Simulation summary

With RPBE//rev-vdW-DF2, we obtain for the reaction Rh(C2H4)2(acac)* → Rh(C2H4)(acac)* + C2H4* on Rh(111) precovered with 15.9 Zn per nm² (1.57 nm² cell, acac: acetylacetonate) an apparent activation energy relative to the gas-phase reactant of 1.73 eV. With optB88-vdW//rev-vdW-DF2, we obtain for the reaction MoO2I2* → MoOI2* + O* on Mo(321) precovered with 5.4 Si per nm² (1.11 nm² cell) (remark: the same calculation in rev-vdW-DF2 missed its lab check on clean surfaces' barriers) an apparent activation energy relative to the gas-phase reactant of -4.10 eV and an ETS(covered) − ETS(clean), both relative to the gas phase of 2.64 eV. With RPBE//rev-vdW-DF2, we obtain for the reaction Ru(Me-amd)2(CO)2* → Ru(Me-amd)2(CO)* + CO* on Ru(0001) precovered with 23.9 B per nm² (1.59 nm² cell, Me-amd: N,N'-dimethylacetamidinate) (remark: the barrier may be too high, as the path starts above the reactants' lowest state; the surface itself rearranges; the search may have missed a lower arrangement of the layer) an apparent activation energy relative to the gas-phase reactant of 3.09 eV.